Calculations on the (0001) surface of Pt2Si3 in P63/mmc (12.1 Å film) with r²SCAN yield a D(E) averaged from about 0.2 eV below to about 0.2 eV above EF of 0.284 states/eV per atom. Calculations on L21 MnAu2Al(110) (6.7 Å thick layer) with GGA-PBEsol yield a surface energy σ of 1.22 J m⁻². With GGA-PBEsol, we obtain for the (110) surface of SrCaPBr in P4/mmm (9.2 Å film) an average distance from each atom to its closest neighbor of 2.921 Å, a film thickness (nucleus to nucleus) of 6.245 Å and a shortest interatomic distance of 2.917 Å. With r²SCAN, we obtain for ordered AlP0.4As0.6 in R3m, rhombohedral a cell volume per atom of 21.9 Å3/atom.